{"formula": "amorphous HfO2 with 6.7 OH per nm²", "case": "tris(cyclopentadienyl)lanthanum adsorbed on a full inhibitor layer of (dimethylamino)trimethylsilane (bound by SiMe3(NMe2) + H* → SiC3H9* + C2H7N; 2.5 per nm²), 1.19 nm² cell", "xc": "r2SCAN+rVV10", "remark": "one patch of a glass that a learned potential made", "shortest distance from the molecule's La to an inhibitor's H [Å]": 2.82, "h(La) of the precursor above the uppermost heavy atom of the unperturbed layer [Å]": 0.4, "Bader net charge of the adsorbate [e]": 0.01}